PET-MAD-S 1.6 (machine-learned potential) gives In on the Zr site (InZr) in c-Zr3N4 [I-43d] (1 of 12 replaced) an energy of substitution of 5.46 eV.

r²SCAN predicts that a neutral S vacancy (VS) (next to 1 Hf and 2 Zr) in a sheet of HfZrS4 (24-atom cell, chemical potentials of the pure elements) has a ΔE_f of 3.72 eV.